α-AlF3(01-12), six-coordinated site, ligand transfer F* + SiCl3(CH3) → Cl* + SiFCl2(CH3), which hands Cl to a top Al atom (originally bonded to 6 F), 1.92 nm² surface cell by rev-vdW-DF2//r2SCAN+rVV10 (remark: r2SCAN+rVV10 missed its lab check on barriers; a higher saddle may lie on the way; the barrier may be largely the molecule's release from another site; the saddle may be that of another motion) -> activation barrier (from the adsorbed state) 0.62 eV, transition-state energy (relative to the separated reactants) -0.06 eV, reverse barrier (from the adsorbed products) 1.13 eV, overall barrier (largest rise from any state to a later one, desorption included) 1.06 eV
amorphous AlOF model, ligand transfer F* + SiCl4 → Cl* + SiFCl3, which hands Cl to a top Al atom (originally bonded to 4 F and 2 O), 1.39 nm² surface cell by ωB97M-V//r2SCAN+rVV10 (remark: r2SCAN+rVV10 missed its lab check on barriers; a lower path may exist; one site of one small amorphous model; the starting site has a lower form) -> activation barrier (from the adsorbed state) 1.20 eV, transition-state energy (relative to the separated reactants) 0.65 eV, reverse barrier (from the adsorbed products) 1.62 eV, overall barrier (largest rise from any state to a later one, desorption included) 1.20 eV
amorphous SiO2 with a surface OH concentration of 4.1 × 10¹⁴ cm⁻², etch step (*O)2SiF2 + H2O(g) → (*O)SiF2(OH) + *OH (H2O breaking the Si-O back bond; once the site has reacted with 1 HF), site with one Si atom initially bonded to two F (1.57, 1.58 Å) and two O (1.59, 1.61 Å), 1.45 nm² surface cell by r2SCAN+rVV10 (remark: this method missed its lab check on barriers; one patch of a glass that a learned potential made; one site of one small amorphous model; the surface is metastable, as it has a lower form) -> activation barrier (from the adsorbed state) 1.23 eV, transition-state energy (relative to the separated reactants) 0.51 eV, reverse barrier 0.71 eV
amorphous InGaZnO4 with 6.9 OH per nm², reaction O-H* + O-Hf(NMe2)3* → (O)2Hf(NMe2)2* + HNMe2 (later ligand exchange; following O-H* + Hf(NMe2)4 → O-Hf(NMe2)3* + HNMe2; the grafted Hf is bonded to one O and one OH of the surface), 1.16 nm² cell by rev-vdW-DF2//r2SCAN+rVV10 (remark: r2SCAN+rVV10 missed its lab check on barriers; a lower path may exist; may be largely strain; one patch of a glass that a learned potential made) -> activation barrier (from an intermediate) 0.24 eV
clean Ge(001)-2×1, reaction PH3(g) → PH2* + H* (dissociative adsorption; PH2 goes to the Ge atom and H to the Sn atom) at the two atoms of one dimer (bare Ge and bare Sn), 2.56 nm² cell by rev-vdW-DF2//r2SCAN+rVV10 (remark: r2SCAN+rVV10 missed its lab check on barriers) -> activation barrier (from the adsorbed state) 1.12 eV, transition-state energy (relative to the separated reactants) 0.25 eV, reverse barrier 1.10 eV
sp²-bonded amorphous phase of BN, reaction B-N + NH3 → B-NH2 + H-N of one molecule with one B-N bond, single site chosen for a low-energy TS and product: bond length 1.51 Å, B under attack bound to 3 N, departing N bound to 3 B with angles of 105° and 135° to that bond by PBE0-D3(BJ) on r2SCAN+rVV10 geometries (remark: barely checked against measurements; the glass is a bond-switching model; probably about 0.2 eV too low, to judge by coupled cluster on molecules; the highest of 2 saddles; the molecule is no longer intact at the start) -> activation barrier (from the molecule's lowest state beside the bond) 0.63 eV
H-terminated Si(110) (one H per surface Si atom), etch step (*Si)(*SiH)2Si(OH) + H2O(g) + H2O(g) → (*SiH)2Si(OH)2 + *SiH + H2O(g) (H2O breaking the Si-Si back bond, with a second H2O as the proton's relay), 1.25 nm² surface cell by RPBE//r2SCAN+rVV10 (remark: r2SCAN+rVV10 missed its lab check on barriers; a higher saddle may lie on the way) -> activation barrier (from the adsorbed state) 2.00 eV, transition-state energy (relative to the separated reactants) 1.74 eV, reverse barrier (from the adsorbed products) 2.07 eV
unpassivated GaN(10-10) surface, etch step (*N)2(*NCl)GaCl → the surface without it + GaCl(g) (GaCl leaving; once the site has reacted with 1 Cl2), 0.99 nm² surface cell by r2SCAN+rVV10 (remark: not checked against measurements; a spin crossing wasn't calculated; it's only for a move to another site; the saddle may be that of another motion) -> activation barrier 3.40 eV, overall barrier (largest rise from any state to a later one, desorption included) 6.48 eV
Si(001)-(2×1):H surface, apart from the reacting sites, reaction SiHCl3(g) → SiHCl2* + Cl* (dissociative adsorption; SiHCl2 goes to the Si atom and Cl to the Sb atom) at the two atoms of one dimer (bare Si and bare Sb), 2.36 nm² surface cell by r2SCAN+rVV10 (remark: this method missed its lab check on barriers; a lower path may exist; other bonds change too; the surface rearranged as it relaxed) -> activation barrier (from the start of the path) 0.99 eV, transition-state energy (relative to the separated reactants) 0.62 eV, reverse barrier 0.67 eV, overall barrier (largest rise from any state to a later one) 0.99 eV
organosilicate glass (SiCOH) with two methyl groups to three Si (modelled as Si27C18O45H54), reaction Si-CH3 + H2 → Si-H + CH4 of one molecule with one Si-CH3 bond, at the bond with the lowest transition state found by r2SCAN+rVV10 (remark: barely checked against measurements; the glass is a bond-switching model; probably about 0.2 eV too low, to judge by coupled cluster on molecules) -> activation barrier (from the molecule's lowest state beside the bond) 2.84 eV
NH2/NH-terminated amorphous Si3N4 (4.3 NH2/nm², 4.3 NH/nm²), reaction NH2* + BuSH → SBu* + NH3 (BuSH = butanethiol), 1.16 nm² supercell by r2SCAN+rVV10 (remark: this method missed its lab check on barriers; its edge-sharing tetrahedra may be unusually reactive; one patch of a glass that a learned potential made; the slab has a lower form) -> activation barrier (from the adsorbed state) 1.05 eV, transition-state energy (relative to the separated reactants) 0.28 eV
a-Al2O3 with an OH site density of 7.2 sites/nm², reaction O-H* + Mo(NtBu)2(NMe2)2 → O-Mo(NtBu)2(NMe2)* + HNMe2 (Mo(NtBu)2(NMe2)2 = bis(tert-butylimido)bis(dimethylamido)molybdenum) at a full inhibitor layer of bis(dimethylamino)dimethylsilane (bound by SiMe2(NMe2)2 + H* → SiC4H12N* + C2H7N; 1.8 per nm²), 1.11 nm² supercell by optB88-vdW//r2SCAN+rVV10 (remark: not checked against measurements; an unconfirmed saddle; crowded by its periodic images; one patch of a glass that a learned potential made; the slab has a lower form) -> activation barrier (from the adsorbed state) 1.25 eV
amorphous HfO2 with 6.7 OH per nm², reaction C2H5* → C2H4 + H* at a full inhibitor layer of iodoethane (bound by EtI → C2H5* + I*; 1.7 per nm²), 1.19 nm² cell by ωB97M-V//r2SCAN+rVV10 (remark: r2SCAN+rVV10 missed its lab check on layers' densities and losses; one patch of a glass that a learned potential made) -> activation barrier 2.29 eV, reaction energy (to the adsorbed products) 1.01 eV, reaction energy (to the separated products) 1.51 eV, desorption energy of the gaseous product 0.50 eV
otherwise bare InN(10-10), reaction Mg(C5H5)2(g) + NH2* → NH(MgC5H5)* + C5H6(g) (exchange with a surface group; the two bonds swap partners) at a surface In atom, H* on an N next to the site, 1.61 nm² cell by rev-vdW-DF2//r2SCAN+rVV10 (remark: not checked against measurements; a higher saddle may lie on the way; a lower path may exist; the saddle covers only a later part of the step; the surface rearranged as it relaxed) -> activation barrier (from the start of the path) 2.19 eV, transition-state energy (relative to the separated reactants) -0.07 eV, reverse barrier (from the adsorbed products) 1.21 eV
bare TiN(100), reaction MoO2Br2 → MoO2Br2* (between the inhibitors) at a full inhibitor layer of aniline (bound by aniline → C6H6N* + ½ H2; 4.5 per nm²), 1.78 nm² cell by r2SCAN+rVV10 (remark: not checked against measurements; its electronic state is in doubt; the top may be a constrained point on the way into the layer) -> activation barrier (from the adsorbed state) 0.85 eV
bare C54 TiSi2(001) surface, reaction Hacac → acac* + H* (by O-H scission; Hacac = acetylacetone (enol)), 1.57 nm² supercell by optB88-vdW//r2SCAN+rVV10 (remark: r2SCAN+rVV10 missed its lab check on barriers; its electronic state is in doubt; other bonds change too; the slab has a lower form) -> activation barrier (from the adsorbed state) 0.92 eV, transition-state energy (relative to the separated reactants) -1.46 eV
otherwise pristine GaAs(001)-(2×4)β2, reaction CH3* + H* → CH4(g) (recombinative desorption) at a threefold atom at the trench's edge and the dimer atom that it bears (Ga-CH3 and As-H), 2.55 nm² surface cell by HSE06-D3(BJ)//r2SCAN+rVV10 (remark: r2SCAN+rVV10 missed its lab check on barriers; a higher saddle may lie on the way; the surface rearranged as it relaxed) -> activation barrier 1.84 eV, reverse barrier (from the adsorbed products) 1.98 eV
dimerized Ge(100)-(2×1) with one terminal Ge-H bond per dimer atom, etch step (*Ge)2(*GeH)GeF + HCl(g) → (*Ge)2GeClF + *GeH2 (HCl breaking the Ge-Ge dimer bond), 1.28 nm² surface cell by HSE06-D3(BJ)//r2SCAN+rVV10 (remark: r2SCAN+rVV10 missed its lab check on barriers) -> activation barrier (from the adsorbed state) 1.51 eV, transition-state energy (relative to the separated reactants) 1.16 eV, reverse barrier 1.91 eV
bare Cu(111) slab, reaction C2H5O* → C2H5* + O* at a full inhibitor layer of ethanol (bound by EtOH → C2H5O* + ½ H2; 4.7 per nm²), 1.48 nm² supercell by optB88-vdW//r2SCAN+rVV10 (remark: r2SCAN+rVV10 missed its lab check on layers' densities and losses) -> activation barrier 1.70 eV
bare AlAs(110), reaction Mg(C5H5)2(g) → MgC5H5* + C5H5* (dissociative adsorption; MgC5H5 goes to the As atom and C5H5 to the Al atom) at two bonded surface atoms (bare Al and bare As), 1.36 nm² surface cell by r2SCAN+rVV10 (remark: this method missed its lab check on barriers; the saddle covers only part of the step) -> activation barrier (from the adsorbed state) 0.12 eV, transition-state energy (relative to the separated reactants) -0.95 eV
Ru(0001) with 1.0 Cl/nm² on the terrace, etch step *RuO3 + *Cl → RuO3Cl(g) (the Ru is an adatom, and takes Cl from the terrace), 1.01 nm² surface cell by rev-vdW-DF2//r2SCAN+rVV10 (remark: not checked against measurements; a higher saddle may lie on the way; a lower path may exist; a structure isn't fully relaxed) -> activation barrier 1.02 eV
bare WC(0001), ending in W, reaction SiMe3(NMe2) → C5H14NSi* + H* (by C-H scission; SiMe3(NMe2) = (dimethylamino)trimethylsilane), 0.88 nm² cell by rev-vdW-DF2//r2SCAN+rVV10 (remark: r2SCAN+rVV10 missed its lab check on barriers; a lower, reacted state exists) -> activation barrier (from the adsorbed state) 0.30 eV
otherwise clean Si(001)-2×1, with its top two layers of Ge, reaction Cl* + H* → HCl(g) (recombinative desorption) at neighbouring atoms of two dimers in one row (Ge-Cl and Ge-H), 2.36 nm² surface cell by HSE06-D3(BJ)//r2SCAN+rVV10 (remark: r2SCAN+rVV10 missed its lab check on barriers; a state with two lone dangling bonds may have a lower, spin-polarized form) -> activation barrier 1.24 eV, overall barrier (largest rise from any state to a later one, desorption included) 1.66 eV
Cu2O(100) with a bridging OH density of 5.6 nm⁻², as a model of the native oxide on Cu, reaction O-H* + MoCp2H2 → O-MoH(C5H5)2* + H2 (MoCp2H2 = bis(cyclopentadienyl)dihydridomolybdenum), 1.43 nm² supercell by HSE06-D3(BJ)//r2SCAN+rVV10 (remark: r2SCAN+rVV10 missed its lab check on barriers; a higher saddle may lie on the way; an unconfirmed saddle) -> activation barrier (from the adsorbed state) 2.72 eV, transition-state energy (relative to the separated reactants) 1.54 eV